Calculated properties

| Formula | Space group | System | Functional | Result |
|---|---|---|---|---|
| BiCuOSe | P4/nmm | - | r2SCAN shifted to the HSE06 gap | theoretical absorption onset relative to the band gap 0.14 eV; optical absorption edge at 10 μm⁻¹ (direct transitions only) 2.12 eV; direct contribution to the absorption coefficient at 589 nm 8.8 per μm; ideal solar cell efficiency η (thickness L = 0.5 μm, direct absorption) 27.9 % |
| Sr2CuAuSb2 | P-6m2 | 121Sb Mössbauer spectrum | r2SCAN+rVV10 | site-averaged isomer shift δIS (rel. to InSb) 1.73 mm/s |
| cesium lanthanum cerium telluride (Cs₃LaCe₂Te₆) | C2/m | - | r2SCAN+rVV10 | n-type DOS effective mass 23 m_0; effective DOS Nc (T = 300 K) 2.7e+21 cm⁻³; energy difference from the first conduction band to the next with the same spin 0.00 eV; hole density-of-states effective mass 28 m_0; valence band effective density of states Nv at 300 K 3.7e+21 cm⁻³; splitting between the top valence band and the next same-spin band 0.82 eV |
| V5W4Fe | P4/mmm | - | r²SCAN | bare plasma frequency ωpl 5.69 eV; root-mean-square Fermi velocity 5.70 ×10⁵ m/s; bulk resistivity × electron mean free path 9.54 ×10⁻¹⁶ Ω m²; min. plasma freq. 4.73 eV; maximum plasma energy ħω_p 6.11 eV; product of bulk resistivity and mean free path (ρ0λ) along the optimal axis 8.13 ×10⁻¹⁶ Ω m² |